Relaxed structures from a DFT study of cleavage through a sheet of Mn on Cu sites in the (111) plane of Cu (Fm-3m); 9.04 Mn per nm² or 1 per 2 primitive cells of the plane, neutral cell, cut between atomic planes 2.06 Å apart

They can include metastable forms, forms that only their symmetry keeps from distorting, and reference structures, such as a clean host or a free molecule. Many lattices were held, and may come from another functional. Learned potentials proposed many of the starting structures, and made any amorphous part.

A slab (13 Cu and 1 Mn atoms, net moment 4.3 μB), relaxed in r2SCAN with the first 2 atoms held:
14
Lattice="2.5267 0 0 0 4.3764 0 0 0 24.9" pbc="T T F"
Cu 1.263 0.729 12.439
Cu 2.526 2.918 12.439
Cu 1.263 0.759 6.293
Cu 2.526 2.948 6.293
Cu 2.526 1.482 8.335
Cu 1.263 3.671 8.334
Cu 2.526 0.014 10.384
Cu 1.263 2.203 10.384
Cu 2.526 1.443 14.496
Cu 1.263 3.635 14.5
Cu 1.263 2.155 16.546
Cu 2.526 4.359 16.568
Cu 2.526 2.877 18.586
Mn 1.263 0.693 18.807

A periodic cell of the crystal with a sheet of the guest (13 Cu and 1 Mn atoms, net moment 3.9 μB), relaxed in r2SCAN with its height free:
14
Lattice="2.5267 0 0 0 4.3764 0 -1.2634 0.7294 14.5962" pbc="T T T"
Cu 1.263 0.743 1.104
Cu 0 2.917 1.076
Cu 0 1.463 3.17
Cu 1.263 3.649 3.151
Cu 1.263 2.192 5.223
Cu 0 4.375 5.224
Cu 1.263 0.731 7.288
Cu 0 2.914 7.288
Cu 1.263 3.642 9.341
Cu 0 1.457 9.36
Cu 1.263 2.189 11.435
Cu 0 4.363 11.407
Mn 1.263 0.729 13.554
Cu 0 2.918 13.554
